According to DFT-r2SCAN, an O atom (bonded to 2 Ga and 1 Zn; 3.97 Å from the defect) at an O vacancy holding two H (charge 0; as two H on metals; the missing O was bonded to 3 Ga; nearest metals Ga at 1.7 Å, Ga at 1.9 Å, Ga at 2.0 Å, Ga at 3.2 Å and Zn at 3.2 Å) in amorphous Ga-Zn oxide (Ga:Zn = 5:1) (remark: such values missed their lab check; a learned potential made the glass; includes a lasting rearrangement of the glass) has a ¹⁷O quadrupolar coupling constant C_Q of 4.98 MHz and an EFG asymmetry parameter η of 0.19.
At the DD-RSH-CAM level, the point defect Sr_Be in wurtzite beryllia (remark: the carriers may be the host's own) shows a zero-phonon line (ZPL) for electron capture at q = +1 of 9.65 eV, a Franck–Condon relaxation energy on electron trapping by the +1 charge state of 1.38 eV, an avg. phonon energy (e⁻ capture at q = +1) of 106 meV, a lower bound on the HR factor for electron capture at charge +1 of 13.0, a classical ΔEb for nonradiative electron capture at charge +1 of 12.33 eV and a luminescence peak if a centre of charge +1 captures an electron radiatively of 8.26 eV.
At the r2SCAN molecular dynamics level, one impact of a neutral 50 eV Ar atom on amorphous SiO2 with 1.4 free OH per nm² (incident at 55° from the normal, on a line that passes 1.36 Å from O 3.6 Å below the top and 1.60 Å from O 4.2 Å below the top, slab at 0 K, depths below the host's highest atom, negative above it) (remark: the total energy wasn't well conserved; one trajectory, not a mean; a learned potential made the glass) shows a projectile KE after 26 fs of 49.51 eV, a projectile KE after 30.2 fs of 49.50 eV, a projectile KE after 55.5 fs of 45.23 eV, a projectile KE after 74.7 fs of 16.48 eV, a projectile KE after 85.9 fs of 3.90 eV and a projectile KE after 301.3 fs of 1.00 eV.
At the DD-r2SCAN level, the point defect As_O in alpha-aluminium oxide (No. 167) (net magnetization 1 μB (q = +4), 0 μB (q = +3)) (remark: it has rearranged away from the named sites; an unsure charge correction) shows a ΔQ (+4/+3) of 3.52 amu^½ Å and a maximum atomic displacement between charge states +4 and +3 of 0.34 Å.